crystal, symmetry, functional, result
RuSe₂, C2/m, r2SCAN+rVV10, "abs. cross section per particle volume (small sphere in water, 400–700 nm) 9.5 μm²/μm³; abs. cross section per particle volume (small sphere in water, 700–1350 nm) 2.9 μm²/μm³"
SmOs2, P63/mmc, r²SCAN, N(EF) 0.98 per eV per atom
Ba₂Cu₃MgSn₄, P4̄m2, r²SCAN, Fermi-level DOS including spin-orbit effects 0.43 per eV per atom
Ti8C4N3, C2/m, r²SCAN, ε2^inter(0.5 eV) 51; ε2^inter(0.75 eV) 38; ε2^inter(1 eV) 30; ε2^inter(1.25 eV) 21; ε2^inter(1.5 eV) 21; ε2^inter(2 eV) 16
Au₃Hf₂, I4/mmm, r²SCAN, Fermi-level DOS including spin-orbit effects 0.63 per eV per atom
Lu2Mo4O15, P21/c, r²SCAN, bulk modulus 51 GPa
RbYZnBr6, P312, r2SCAN+rVV10, valence-band separation Ev1 − Ev2 0.00 eV
As₂BaBe₂, I4/mmm, r²SCAN, nearest-neighbour bond length d(Be–As) 2.34 Å; nearest-neighbour bond length d(Ba–As) 3.39 Å
C₁₁H₇O₃Re, P1̄, r2SCAN+rVV10, average volume of rhenium atoms by Bader partitioning 16.1 Å³; average volume of hydrogen atoms by Bader partitioning 6.1 Å³; average volume of carbon atoms by Bader partitioning 10.7 Å³; average volume of oxygen atoms by Bader partitioning 19.3 Å³
Zr2Fe3Si4, Cmce, r²SCAN, total magnetic moment per atom 0.0 μB/atom
Cu2O2F, C2/c, r²SCAN, nearest-neighbour bond length d(Cu–O) 1.84 Å; nearest-neighbour bond length d(Cu–F) 1.92 Å
Cl₈H₂Pu, P1̄, r2SCAN+rVV10 shifted to the HSE06 gap, "RI at 589 nm (vibration direction 9° from b) 2.12; refractive index at 589 nm in a direction 29° from the a axis 2.72; refractive index (589 nm, 45° from c) 2.77"